HSE12s run on Ag8Al3Ga3 [Pm, no. 6], Pm atomic arrangement with 29% mixed pairs (remark: doubtful: it includes the strain energy of another functional's geometry) finished: ΔE relative to the Pm ordered structure (67% unlike pairs) = -2.915 meV/atom
r2SCAN run on GeBiSbSe4 [Pm, no. 6], Pm atomic arrangement with 56% mixed pairs (remark: doubtful: it includes the strain energy of another functional's geometry) finished: ΔE relative to the Pm ordered structure (67% unlike pairs) = -2.915 meV/atom